Computed values

Q: What does a collision-limit estimate on r2SCAN-D4//PBE0-D3(BJ) give for the gas-phase reaction Co(triaz)3 → Co(triaz)2 + triaz (triaz: 1,3-diisopropyltriazenido) (remark: not checked against measurements; the functionals disagree widely; a ground state's spin is unsure)?
A: The upper bound on log10(k∞/s⁻¹) at 200 °C is -0.9, the upper bound on log10(k∞/s⁻¹) at 300 °C is 3.6 and the upper bound on log10(k∞/s⁻¹) at 400 °C is 6.7.

Task: estimate the DFT-HSE06 result for gold substituting for silicon (AuSi) in zinc blende SiGe (F$\bar{4}$3m) (ordered phase of the alloy, minimum-energy defect configuration at each q) (remark: the spin is unsure; not checked against measurements).
Answer: relaxation volume (charge state -1, electron reservoir at the VBM) 5.1 Å^3, charge-state -1 relaxation volume, Fermi level pinned to the conduction band edge 7.9 Å^3, biaxial strain coefficient of the defect formation energy ((001) plane, tensile positive), lowest value over all orientations, charge state -1, Fermi energy at the valence-band edge -186 meV/%, biaxial strain coefficient of the defect formation energy ((001) plane, tensile positive), highest value over all orientations, charge state -1, Fermi energy at the valence-band edge 41 meV/%, strain derivative of the defect formation energy for uniaxial stress along [110] (tensile strain positive), charge state -1, E$_{F}$ at the VBM, minimum over defect orientations -89 meV/% and strain coefficient of the formation energy (tension positive) for uniaxial loading along [110] with free lateral relaxation, most positive over orientations, charge -1, Fermi level at E$_{V}$ 20 meV/%

Task: estimate the DFT-r2SCAN result for polar orthorhombic (Pca21) Hf0.5Zr0.5O2 with Si on 3.12% of the cation sites and Ce on 3.12% of the cation sites (stress-free, one quasi-random Hf15Zr15SiCeO64 cell, single domain, axis 1 the long one and 3 along the polarization as counted from fluorite) (remark: not checked against measurements).
Answer: elastic constant C$_{44}$ 87 GPa, elastic constant C$_{55}$ 83 GPa and elastic constant C$_{66}$ 118 GPa

Task: estimate the r2SCAN-D4/SMD//B3LYP-D4 result for the aqueous cleavage of the Si-O bond of SiF3-OAl(OH)3⁻ (a cluster model of a silicate of Al) by F⁻ (3 additional explicit H₂O, etchant at 1 mol L⁻¹, associative reaction path) (remark: this method missed its lab check; in ωB97M-V/SMD it lies below a neighboring minimum, so is no barrier from that side; continuum solvation is poor at so high a charge; includes the metal's uptake of water; the metal may hold too few waters; forms with a further bridge, which can be much lower, were left out).
Answer: G(TS1) − G(separated reactants) for Si–F formation at 25 °C 29.1 kJ/mol

Q: What does G0W0@ωB97X-D3(BJ)//ωB97X-D3(BJ) give for gaseous SiH2(OMe2) (name: (dimethyl ether)dihydridosilicon)?
A: The ionisation energy of occupied level 7, counted from the highest, degenerate levels grouped is 15.5 eV, the ionisation energy of occupied level 8, counted from the highest, degenerate levels grouped is 17.6 eV, the ionisation energy of occupied level 9, counted from the highest, degenerate levels grouped is 17.7 eV and the ionisation energy of occupied level 10, counted from the highest, degenerate levels grouped is 18.6 eV.

Task: estimate the RPBE ΔSCF on r2SCAN+rVV10 geometries result for a surface Ta atom (bonded to 5 N, and to I of the adsorbate; 0.6 Å below the adsorbate-free surface's top heavy atom; one of 2 alike) beside intact adsorbed SiH2I2 on clean cubic TaN(100) in a distorted geometry (adsorbate coverage of 0.65 per nm²) (remark: its lab check passed, but had no case like this; the thin slab distorts; the surface is metastable, as it has a lower form; the slab is probably too thin, so it may be 0.4 eV off; its calibration, in a metal, may not carry over; at best metastable, as a reacted form is lower).
Answer: binding energy of the Ta 4f7/2 photoemission line (zero at the Fermi level, calibrated using one measured line) 23.74 eV

Q: What does HISS give for a Ge dangling bond backed by two Si and one Ge near the interface of SiO$_{2}$ on relaxed Si$_{0.5}$Ge$_{0.5}$(001) (0.5 Å into the Si0.5Ge0.5 from interface 2, total charge +1, reaction: Ge-H → bare Ge + H in a nearby bond) (remark: one path at one site in one model; the products have a lower arrangement; the same calculation in HSE06 missed its lab check)?
A: The energy of the transition state relative to the final state is 0.67 eV.

Q: What does ωB97M-V//ωB97X-D3(BJ) give for the gas-phase dissociative ionization e⁻ + PdCpH → PdCp + H⁺ + 2 e⁻ (remark: not checked against measurements; unsure, as CCSD(T) disagrees; a structure keeps a stray imaginary mode)?
A: The thermochemical onset at 0 K is 15.78 eV.

Q: What does rev-vdW-DF2 give for an ordered monolayer of the amine C4H11N (R-NH2 → RNH2*, R = butyl) on bare Rh(111) (5.36 molecules per nm², 1 per cell) (remark: not checked against measurements)?
A: The energy change per molecule on reaction of the gas with the uncoated surface (negative if energy is released) is -1.21 eV, the reaction energy per unit area relative to the uncoated surface and gas-phase molecules (negative = favorable) is -6.5 eV/nm² and the work function of the bare surface is 5.46 eV.

Q: What does ωB97M-V/C-PCM//B3LYP-D4 give for the aqueous cleavage of the Si-N bond of Si(OPO(OH)2)(OH)2-NHSiH3 (a cluster model of nitride in phosphoric acid) by OH⁻ with N(CH3)4⁺ (3 extra explicit H2O, [preassociated etchant] = 1 M, associative mechanism) (remark: this method missed its lab check; the change with temperature is unreliable; ωB97M-V's Si-N barriers are far below those from measured etch rates)?
A: The log10 k (Eyring, per bond, k in s⁻¹, 80 °C, 1 M preassociated etchant) is 0.9.

Q: What does HSE06 on r2SCAN geometries give for a Ga atom (bonded to 5 O; 3.23 Å from the defect) at interstitial H (charge -1; as a hydroxyl; nearest metals In at 2.4 Å, Ga at 2.4 Å, In at 2.6 Å, In at 2.6 Å and In at 3.1 Å) in non-crystalline In-Ga oxide of metal composition In:Ga = 2:1 (remark: such values missed their lab check; a learned potential made the glass; metals trap two of the electrons, and in HSE06 such forms are almost never as stable as charge +1; includes a lasting rearrangement of the glass)?
A: The C_Q(⁷¹Ga) is 7.0 MHz.

Q: What does DFT-r2SCAN give for the fluorine-gallium pair (F$_\text{i}$–Ga$_\text{In}$) in c-In$_{2}$O$_{3}$ (most stable geometry for each charge state) (remark: the supercell may bias an open shell's anisotropy; not checked against measurements)?
A: The algebraically smallest eigenvalue of P$_{ij}$, the elastic dipole tensor, in the 0 charge state (positive if the crystal expands) is -5.0 eV, the intermediate eigenvalue of the elastic dipole tensor in charge state 0 (positive for lattice expansion) is -1.5 eV and the maximum eigenvalue of the elastic dipole tensor P$_{ij}$ for q = 0 (positive = expansive) is 3.7 eV.

Task: estimate the r2SCAN molecular dynamics result for one impact of a neutral 25 eV H atom on β-Si$_{3}$N$_{4}$(0001), bare and reconstructed (normal impact, 0.1 Å off the highest Si site, straight-line path 0.10 Å from an Si 0.6 Å beneath the top and 1.66 Å from an N at the top, slab temperature 0 K, depth zero at the host's top atom, positive beneath and negative above it) (remark: the pseudopotentials make the closest collision's repulsion too low; one trajectory, not a mean).
Answer: PE gain (t = 0.1 fs) -0.05 eV, PE gain (t = 1 fs) -0.11 eV, PE gain (t = 1.9 fs) -0.19 eV, PE gain (t = 2.9 fs) 1.94 eV, PE gain (t = 4 fs) 23.92 eV and PE gain (t = 4.6 fs) 12.82 eV

Task: estimate the DFT-r2SCAN result for P on Ge's site next to Si on Ge's site in diamond-cubic Ge (Fd-3m) (at the measured lattice, charge +1, C3v symmetry, atom: the defect's P, with 1 Si and 3 Ge as neighbours).
Answer: on-site force constant along the stiffest axis (all other atoms fixed) 11.1 eV/Å², on-site force constant along the intermediate principal axis (all other atoms fixed) 10.6 eV/Å² and self-force constant along the softest principal axis with the rest of the lattice frozen 10.5 eV/Å²

Q: What does HSE06 on r2SCAN geometries give for amorphous InGaZnO4 (cooled at 3 K/ps) (defect-free) (remark: such values missed their lab check; a learned potential made the glass)?
A: The highest average absolute ⁶⁷Zn quadrupole coupling constant C_Q of 8 quenched models is 24.7 MHz, the 1σ spread in mean magnitude of C_Q for ⁶⁷Zn between 8 independently quenched samples is 1.1 MHz, the mean size of the quadrupole coupling C_Q of ⁷¹Ga, mean over 8 quenched samples is 16.5 MHz, the average magnitude of the ⁷¹Ga quadrupole coupling constant C_Q, minimum of 8 quenched samples is 15.2 MHz, the mean size of the quadrupole coupling C_Q of ⁷¹Ga, highest of 8 quenched samples is 18.2 MHz and the 1σ sample-to-sample spread in the mean absolute ⁷¹Ga quadrupolar coupling constant C_Q across 8 quenched samples is 1.0 MHz.

Q: What does CCSD(T)//ωB97X-D3(BJ) give for the bimolecular gas-phase exchange WH(CH$_{3}$)$_{5}$ + AlH$_{3}$ → WH$_{2}$(CH$_{3}$)$_{4}$ + AlH$_{2}$(CH$_{3}$) (remark: not checked against measurements; the saddle lies below the separated products; its basis overbinds saddles with such heavy atoms, so the barrier is probably too low)?
A: The activation enthalpy at 298 K relative to the separated reactants on the singlet surface is -126.9 kJ/mol.

Task: estimate the HSE06 on r2SCAN geometries result for a Zn atom (bonded to 4 O at 1.94 to 2.01 Å) in non-crystalline In-Zn oxide of metal composition In:Zn = 2:1 (no defects, quench #3) (remark: such values missed their lab check; a learned potential made the glass).
Answer: C_Q (e²qQ/h) of ⁶⁷Zn 7.6 MHz

Q: What does DLPNO-CCSD(T)/CBS//B3LYP-D4 plus ωB97M-V/SMD solvation give for the reaction of SiHF$_{2}$(SiH$_{3}$) with HOCl in water to give HCl and SiF$_{2}$(OH)(SiH$_{3}$) (1 molar in pure water, molecules treated as undissociated, explicit solvent omitted) (remark: checked against only a few measurements)?
A: The free energy of reaction ΔG$_{r}$ (T = 25 °C) is -376.1 kJ/mol.

Q: What does DD-PBE0 on HSE06 geometries give for the zirconium-sulfur pair (ZrAl–SN) in wurtzite AlN (charge +1, spin 1/2, about Cs symmetry, nucleus: Al with 4 N at 1.86 to 1.90 Å, 3.23 Å from the atom with the most spin, mean of 2 alike) (remark: the sign means little, as η is near 1)?
A: The ²⁷Al quadrupolar coupling constant is -2.93 MHz.

Task: estimate the r2SCAN+rVV10 result for the reaction O-H* + SiMeCl3 → O-SiMeCl2* + HCl (first ligand exchange) on hydroxylated monoclinic HfO2(-111), with 2.3 terminal OH and 2.3 bridging OH per nm² (1.31 nm² cell).
Answer: μ$_{after}$ − μ$_{before}$ for the surface in this step (per cell, outward component, without any gaseous product) -0.07 e Å

Q: What does ωB97X-D3(BJ) give for the reactant complex of the gas-phase ligand exchange Ir(EtCp)(CO)2 + AlCl3 → IrCl(CO)2 + Al(EtCp)Cl2 (spin-zero state)?
A: The relative entropy at 298 K and 1 bar (vs. separated reactants) is -187.8 J/(mol K), the iridium–aluminum interatomic distance for the additional bond joining the reactants is 2.53 angstrom, the Mayer bond order (MBO) of the additional Ir–Al bond linking the reactants is 0.57 and the Hirshfeld charge of the first reactant fragment is 0.49 e.

Task: estimate the optB88-vdW//rev-vdW-DF2 result for the reaction H2* + Cl* → HCl* + H* on Si-terminated MnP-type RhSi(011) (axes b < a < c) precovered with 8.8 Cl per nm² (1.58 nm² cell) (remark: not checked against measurements).
Answer: energy of reaction with all species adsorbed separately 0.06 eV

Q: What does rev-vdW-DF2//r2SCAN+rVV10 give for the removal of one surface atom as SiH(g) on initially bare 4H-SiC(11-20), after adsorbing 7.5 H per nm² (1.07 nm² cell) (remark: not checked against measurements; an upper bound)?
A: The ΔE$_{rem}$ (minimum over sites found, any ligands supplied by the surface) is 7.85 eV.

Task: estimate the r2SCAN on r2SCAN+rVV10 geometries result for an O atom (in C2H3O2; bonded to C, and to Ta of the surface) of reacted acetic acid (split into C2H3O2 (on Ta) and H (on O)) on non-crystalline Ta$_{2}$O$_{5}$ carrying 4.7 OH per nm² of surface (adsorbate coverage of 0.79 per nm²) (remark: one small patch, and a learned potential made the glass; the surface is metastable, as it has a lower form; other products may be lower).
Answer: ground-state Bader charge of O -1.25 e, Bader charge of O with the core hole (hole charge included) -0.73 e and core-hole-induced increase in the adsorbate's Bader electron count (overestimates CT) 0.25

Q: What does TASK give for an O vacancy with added 2 H near the interface of SiO2 on Si(001) (model 2) (1.4 Å into the amorphous SiO2 from interface 1) (remark: one site in one model; a metastable level in HSE06; the passivant doesn't stay bonded at the defect; the same calculation in HSE06 missed its lab check)?
A: The trap energy E$_{T}$ − E$_{V}$ for the +2/+1 transition, referenced to the Si valence band is 0.14 eV.

Q: What does DFT-HSE06 give for the oxygen-titanium pair (O$_\text{i}$–Ti$_\text{Zr}$) in m-ZrO$_{2}$ (charge +1, spin 1/2, about C1 symmetry, nucleus: O with 1 O at 1.35 Å, 1 Ti at 2.11 Å and 2 Zr at 2.37 to 2.42 Å, 1.35 Å from the atom with the most spin)?
A: The p contribution to the site's PAW-sphere spin magnetisation is 0.202 electrons.

Task: estimate the r2SCAN+rVV10//rev-vdW-DF2 result for the reaction Ni(tmeda)Cl2* + H* → Ni(tmeda)Cl* + HCl* on Ni/Si-terminated NiSi(111) precovered with 2.6 H per nm² (1.54 nm² cell, tmeda: tetramethylethylenediamine) (remark: the same calculation in rev-vdW-DF2 missed its lab check on clean surfaces' barriers; an adsorbed state may be short-lived; the layer rearranges into a higher form than its reference, and a lower one may exist).
Answer: activation energy relative to the separately adsorbed reactants 1.46 eV

Q: What does HISS + one-dimensional multiphonon theory with HSE06 coupling give for tungsten substituting for aluminum (WAl) in α-Al$_{2}$O$_{3}$ (R$\bar{3}$c) (N↑ − N↓ equivalent to 3 μB at q = 0 and 2 μB at q = -1) (remark: a lower electronic state was found; a lower state was found; other routes probably dominate; such values missed their lab check badly, and real capture can be far faster)?
A: The electron-capture cross section of the 0 charge state at 300 K, direct multiphonon process is 1.8e-17 cm².

Q: What does optB88-vdW//rev-vdW-DF2 give for Ni(CH3CH(CH2)CH3)Cl adsorbed on Al-terminated Ni2Al3(10-11) (remark: the same calculation in rev-vdW-DF2 missed its lab check)?
A: The formation energy relative to Ni(s), CH$_{4}$(g), HCl(g) and H$_{2}$(g) is -0.56 eV.

Q: What does r2SCAN on r2SCAN+rVV10 geometries give for the reaction Al-O + H2 → Al-H + H-O of one molecule with one Al-O bond in non-crystalline HfAl$_{2}$O$_{5}$ (via the lowest-energy TS located among the bonds studied) (remark: barely checked against measurements; a learned potential made the glass; probably about 0.2 eV too low, to judge by coupled cluster on molecules; the search is unsure in glasses with a metal)?
A: The E$_{a}$ (from the molecule's lowest state next to the bond) is 0.19 eV.

Task: estimate the DFT-PBEsol result for the band of the N-H stretch of hydrogen-bonded NH bonded to Ga and Hf (one mode per cell) at the reacting site after the step N-H* + HfCl4 → N-HfCl3* + HCl on (NH$_{2}$ + H)/GaN(10$\bar{1}$0) at full coverage (one NH$_{2}$ atop each surface Ga, one H atop each surface N) (supercell cross-section 1.0 nm²) (remark: the product may have lower forms).
Answer: harmonic normal-mode frequency 3078 cm^-1

Q: What does transition-state theory on PBEsol give for one adsorbed Ga atom on an Pd(100) substrate (remark: the same calculation in r2SCAN+rVV10 missed its lab check on barriers)?
A: The rate constant k$_{hop}$(25 °C) per path, easiest direction is 0.00028 s⁻¹, the rate constant k$_{hop}$(100 °C) per path, easiest direction is 0.53 s⁻¹, the rate constant k$_{hop}$(250 °C) per path, easiest direction is 2900 s⁻¹ and the rate constant k$_{hop}$(400 °C) per path, easiest direction is 340000 s⁻¹.